Simulation summary

compound; symmetry; case; method; result
trigonal LiCaGaF6 (lithium calcium gallium fluoride); P312; (11-20) surface, 5.1 Å thin film; sX-LDA; calculated direct band gap 7.677 eV
cubic Ta-Cu compound Ta3Cu; Pm-3n; neutral Ta-on-Cu antisite defect, 32-atom host supercell, Ta-rich regime; PET-OMat-S (machine-learned potential); formation energy E_f 0.30 eV
monoclinic Y2CuSe (yttrium copper selenide); P2_1/m; -; r2SCAN+SOC; N(E) within ~0.4 eV of EF 0.606 states/eV per atom
orthorhombic Mg-In-Al compound Mg5In6Al; Immm; -; r2SCAN; N(E) within ~0.4 eV of EF 0.377 states/eV per atom